{"formula": "CsNaSeF6", "sg": "P312, #149", "case": "(0001) in-plane biaxial strain of +2%", "xc": "DFT (PBEsol)", "remark": "without LO-TO splitting", "highest-frequency Γ mode without LO–TO splitting [cm⁻¹]": 516}
{"formula": "HfZrGe2O8", "sg": "I-4m2, #119", "case": "(100) in-plane biaxial strain of -3%", "xc": "r2SCAN meta-GGA", "remark": "without LO-TO splitting", "highest-frequency Γ mode without LO–TO splitting [cm⁻¹]": 988}
{"formula": "ScTiFe4", "sg": "F-43m, #216", "xc": "PBEsol+SOC", "remark": "doubtful", "electronic density of states near the Fermi level (within about 0.4 eV) [states/eV per atom]": 0.828, "highest spin magnetic moment among all atomic sites [Bohr magnetons]": 1.917, "largest absolute orbital contribution to an atom's magnetic moment [Bohr magnetons]": 0.040}
{"formula": "MoTaNb2C2", "sg": "P3m1, #156", "xc": "DFT (PBEsol)", "room-temperature resistivity [micro-ohm cm]": 22}
{"formula": "Ti2Zr2GeSi", "sg": "P4mm, #99", "xc": "HSE06 hybrid DFT", "remark": "doubtful: the average over energy may be far from the value at the Fermi level itself, and can even change the other way", "electronic density of states near the Fermi level (within about 0.2 eV) [states/eV per atom]": 0.612}
{"formula": "Pd5Sn", "sg": "R32, #155", "case": "using the Au5Sn cell parameters", "xc": "DFT (PBEsol)", "lowest zone-center optical phonon frequency (negative if imaginary) [cm⁻¹]": 40.69}
{"formula": "AgHg2GaSe2S2", "sg": "Fmm2", "xc": "r2SCAN meta-GGA", "orientationally averaged effective hole mass (harmonic average) [m0]": 0.540, "highest phonon frequency at q = 0 for the cell used in the calculation [cm⁻¹]": 316.7, "AgHg2GaSe4–AgHg2GaS4 mixing energy (I-42m endmembers as reference) [meV/atom]": 5.202}
{"formula": "Pt5Ga", "sg": "Cmmm", "xc": "HSE06 hybrid DFT", "calculated energy gap [eV]": 0.0}
{"formula": "KNaCdTe2", "sg": "I-4m2, #119", "xc": "vdW-DF3-opt1", "E_f [eV atom⁻¹]": -0.8}
{"formula": "Re2S2SeTe", "sg": "P3m1, #156", "xc": "LAK", "electronic density of states near the Fermi level (within about 0.2 eV) [states/eV per atom]": 0.695}
{"formula": "Cd3ZnO4", "sg": "Pm, #6", "case": "applied [001]–[010] shear of +5.4%", "xc": "SOGGA11", "remark": "without LO-TO splitting", "highest-frequency Γ mode without LO–TO splitting [cm⁻¹]": 453}
{"formula": "Sn6AsP5", "sg": "Cm", "xc": "rev-vdW-DF2", "remark": "doubtful: it includes the strain energy of another functional's geometry", "SnP–SnAs mixing energy (C2/m endmembers as reference) [meV/atom]": 2.199}
{"formula": "BaAsH", "sg": "R3m", "xc": "DFT (PBEsol)", "remark": "without LO-TO splitting", "highest-frequency Γ mode without LO–TO splitting [cm⁻¹]": 1867}
{"formula": "CrPt5", "sg": "P-62m, #189", "xc": "HSE06 hybrid DFT", "remark": "not the ground state", "net magnetization [Bohr magnetons per atom]": 0.5}
{"formula": "Mg4Pt2GaSi", "sg": "P-6m2", "xc": "r2SCAN+rVV10+SOC", "electronic density of states near the Fermi level (within about 0.2 eV) [states/eV per atom]": 0.148}
{"formula": "PdNi2Ga", "sg": "P4/mmm, #123", "case": "(110) in-plane biaxial strain of +1.6%", "xc": "DFT (PBEsol)", "remark": "without LO-TO splitting", "highest-frequency Γ mode without LO–TO splitting [cm⁻¹]": 253}
{"formula": "HgCd3SeTe3", "sg": "P3m1, #156", "xc": "r2SCAN meta-GGA", "orientationally averaged effective hole mass (harmonic average) [m0]": 0.119}
{"formula": "HfTi2Al4", "sg": "I4/mmm", "xc": "DFT (PBEsol)", "lowest zone-center optical phonon frequency (negative if imaginary) [cm⁻¹]": 99.47, "e-ph resistivity at room temperature (I ∥ ab) [micro-ohm cm]": 42.57, "c-axis resistivity due to electron-phonon scattering at room temperature [micro-ohm cm]": 20.90, "electron-phonon coupling parameter": 0.382, "mean free path l_e of conduction electrons at room temperature [nm]": 4.392}
{"formula": "HfPtS2Se2", "sg": "C2/m, #12", "xc": "r2SCAN+rVV10", "m_e* [m0]": 0.28}
{"formula": "MgBeGe2As4", "sg": "I-4, #82", "xc": "r2SCAN meta-GGA", "lowest zone-center optical phonon frequency (negative if imaginary) [cm⁻¹]": 87.43}
{"formula": "C2Si3", "sg": "Cm", "xc": "DFT-LDA", "remark": "doubtful", "electronic density of states near the Fermi level (within about 0.2 eV) [states/eV per atom]": 0.224}
{"formula": "BaClBr", "sg": "R-3m, #166", "xc": "DD-RSH-CAM", "calculated energy gap [eV]": 7.8}
{"formula": "Zr3Ti3C4", "sg": "C2", "case": "on the lattice of Zr3Mo3C4", "xc": "DFT (PBEsol)", "electronic density of states near the Fermi level (within about 0.2 eV) [states/eV per atom]": 0.603}
{"formula": "SO2", "sg": "P1, #1", "xc": "HSE06+D3", "remark": "doubtful: two programs disagree under rVV10", "lattice parameter a [Å]": 4.067, "b-axis length [Å]": 5.093}
{"formula": "YInGe2O7", "sg": "C2", "case": "-2% biaxial strain in the (001) plane", "xc": "HISS", "calculated direct band gap [eV]": 5.952}
{"formula": "Ta2WTi", "sg": "Fm-3m, #225", "case": "using the Ta2WCu cell parameters", "xc": "vdW-DF-cx", "electronic density of states near the Fermi level (within about 0.2 eV) [states/eV per atom]": 1.341, "average Fermi velocity [10⁵ m/s]": 5.006}
{"formula": "MgSnF6", "sg": "C2/m, #12", "xc": "AK13", "mean electronic dielectric constant ε_∞": 1.815, "direction-averaged n(0)": 1.347}
{"formula": "SrCaSb", "sg": "I4/mmm", "case": "at 8 GPa", "xc": "r2SCAN meta-GGA", "ΔV/V_0 [%]": -15.27}
{"formula": "RbNaLi2S2", "sg": "P4mm, #99", "xc": "DD-PBE0", "calculated direct band gap [eV]": 4.205}
{"formula": "MgCN2", "sg": "R-3m, #166", "xc": "DFT-LDA", "mean atomic volume [Å³ per atom]": 11}
{"formula": "GeSiC", "sg": "P3m1, #156", "xc": "r2SCAN meta-GGA", "electronic density of states near the Fermi level (within about 0.2 eV) [states/eV per atom]": 0.175, "direction-averaged ω_p [eV]": 4.028, "basal-plane Drude plasma energy ħω_p [eV]": 4.282, "ħω_p,c [eV]": 3.464, "orientationally averaged ρλ figure of merit [10⁻¹⁶ Ω m²]": 22.68, "ab-plane ρ × λ [10⁻¹⁶ Ω m²]": 20.96}
{"formula": "Zn3Al2S5Se", "sg": "R3, #146", "xc": "DFT-LDA", "orientationally averaged effective hole mass (harmonic average) [m0]": 1.192}